amorphous InGaZnO4 of low density (5.24 g/cm³), O atom (bonded to 2 In and 1 Ga; 2.99 Å from the defect) at an O vacancy holding one H (charge +1; as H on metal; the missing O was bonded to 1 Ga and 2 Zn; nearest metals Ga at 1.6 Å, Zn at 2.0 Å, Zn at 2.1 Å, Zn at 3.4 Å and Ga at 3.6 Å) by HSE06 on r2SCAN geometries (remark: such values missed their lab check; a learned potential made the glass) -> quadrupole coupling C_Q of ¹⁷O 5.19 MHz